(100)-cut slab of alpha-PbO₂-type TiO₂ (Pbcn) with 5 cationic layers and vacuum on both sides, Miller indices referred to a 4.5 × 5.5 × 4.9 Å cell, clean surface; r2SCAN+rVV10 (remark: not checked against measurements); diagonal component of the surface stress tensor along the 4.88 Å cell edge (tension positive): -5.82 N/m; tension-positive surface stress at right angles to the cell's 4.88 Å side: -1.26 N/m; abs. shear surface stress (along the 4.88 Å cell axis): 0.00 N/m